Simulation summary

* Cl-adsorbed Au(111) (θ = 4.6 Cl/nm², initially adsorbate-free surface), 0.87 nm² supercell: r2SCAN+rVV10 (remark: from a provisional projection) average back-bond ICOHP to Au before surface modification (bonds that stay intact, surface Au that receives 1 added Cl) -0.68 eV, mean ICOHP of the intact Au–Au back bonds after modification, for surface Au bonded to 1 added Cl -0.67 eV